Simulation summary

crystal  space group  system  functional  remark  ΔE_b for hole capture, q = +2 (classical, from potential energy curves along the configuration coordinate) [eV]
monoclinic HfO2  P2_1/c, #14  sulfur incorporated on the oxygen sublattice, O site with Hf coordination number 3 and average bond distance 2.08 Å, supercell moment 1 μB for charge +3, 0 μB for charge +2  DD-r2SCAN  it has rearranged away from the named sites; one charge is never the lowest (negative U); the host also self-traps holes; from an extrapolated curve; such barriers missed their lab check, and real ones can be far lower  0.00